Simulation summary

tetragonal F8PbV2 (space group I4/mmm, #139) by PBE+U -> largest local magnetic moment (spin contribution) 1.930 μ_B
tetragonal O2Sn (space group P42/nmc, #137) by GGA-PBE -> heat of formation -1.33 eV/atom; vs observed: O2Sn (tetragonal, P42/mnm): formation enthalpy = -581 kJ/mol (293 K)
trigonal C5GePb6 (space group P3m1, #156) by r2SCAN+rVV10 -> density of states within about 0.4 eV of the Fermi energy 0.175 states/eV per atom
hexagonal SeTeTi (space group P-6m2, #187) by DFT-LDA -> heat of formation -0.80 eV/atom
orthorhombic CaMgSi (space group Pnma, #62), +2.4% [001] uniaxial strain by GGA-PBE (remark: without LO-TO splitting) -> highest optical phonon frequency at Γ 282 cm^-1
monoclinic Be3Mg3S8Zn2 (space group C2/m, #12) by GGA-PBE -> V/N 17.5 Å^3/atom
monoclinic N3TiZr2 (space group P2/m, #10) by GGA-PBEsol -> heat of formation -1.92 eV/atom
BaSrF4 (space group P4/nmm) by GGA-PBEsol -> V/N 17.6 Å^3/atom
monoclinic CdMgO8W2 (space group P2, #3), at the lattice parameters of MgZnW2O8 by GGA-PBE -> electron band mass 2.21 mₑ
CuAu-I ordered In0.5Ga0.5As (space group P-4m2, #115), +1.5% [110] uniaxial strain by GGA-PBE -> strain-induced change in total energy 0.931 meV/atom, uniaxial stress σ (positive in tension) 0.836 GPa
monoclinic CGe3Si3Sn (space group Cm, #8), +1.5% (001) biaxial strain by B3PW91 -> theoretical E_g (direct) 1.068 eV
trigonal ordered CdS0.5Te0.5 (space group P3m1, #156) by DFT-LDA (remark: without LO-TO splitting) -> highest optical phonon frequency at Γ 270 cm^-1
trigonal Cr2CuK3O8 (space group P-3m1, #164) by GGA-PBE -> V/N 15.3 Å^3/atom
trigonal Ba2Hf3O9Sr (space group P-3m1, #164) by DFT-LDA -> theoretical E_g (direct) 3.678 eV
hexagonal MoPb2 (space group P6222, #180) by GGA-PBEsol -> elastic modulus C44 46.58 GPa, ν_VRH 0.307, longitudinal sound velocity v_l (polycrystalline) 3.572 km/s, aggregate shear-wave velocity V_S 1.885 km/s, Debye temperature derived from elastic moduli 225.5 K
tetragonal O3PbTi by GGA-PBEsol -> theoretical E_g (direct) 2.252 eV
hexagonal Co9Mg5P7 (space group P-6, #174), +1% [0001] uniaxial strain by SCAN -> density of states within about 0.4 eV of the Fermi energy 0.608 states/eV per atom
ScInSe2Te, sheet by r2SCAN+D3(BJ) (remark: without LO-TO splitting) -> highest optical phonon frequency at Γ 275 cm^-1
LiGaS2 (space group P21), +3.6% uniaxial strain along [100] by GGA-PBEsol -> maximum first-shell Ga–neighbour separation r_max 2.405 Å, average strain perpendicular to the loading direction -1.125 %
2H-Si0.5Ge0.5 by MS2 -> heat of formation 0.06 eV/atom
tetragonal NbO6RuSr2 (space group P4/mmm, #123) by GGA-PBE -> V/N 13.0 Å^3/atom
rhombohedral CuGe4Se3Te2 (space group R3m, #160) by PET-OMAD-S (machine-learned potential) -> wavenumber of the lowest-lying optical phonon at the Brillouin zone centre (negative if imaginary) 24.38 cm^-1
tetrataenite (FeNi), -1% (001) biaxial strain by PET-OMat-S (machine-learned potential) (remark: without LO-TO splitting) -> highest optical phonon frequency at Γ 287 cm^-1
cubic CuO4Rh2, +0.75% [110] uniaxial strain by AM05 -> magnetic moment per atom 0.07 μ_B/atom